Computed values

With r2SCAN+D3(BJ), we obtain for monoclinic C2As2F12N2Te4 (space group P2_1/c) a volume of 18.4 Å³ per atom. Calculations on Fe3Co4Pd3 (space group P3m1) with DFT (r2SCAN) yield a density of states within about 0.2 eV of the Fermi level of 0.689 states/eV per atom, a spin polarisation near the Fermi level of -62.24 % and a largest spin moment on one atom of 3.036 μB. Calculations on orthorhombic MnFeGe (space group Pmmn) ((001)-plane biaxial strain: +1.6%) with DFT (LDA) yield a magnetic moment of 1.49 μB per atom. Calculations on tetragonal ordered Cd0.5Zn0.5S (space group P-4m2) ((110)-plane biaxial strain: -0.8%) with DFT (PBEsol) yield a lowest optical phonon at the zone centre (negative if imaginary) of 43.33 cm⁻¹, a mean electronic relative permittivity of 6.271 and a long-wavelength refractive index (mean over directions) of 2.504.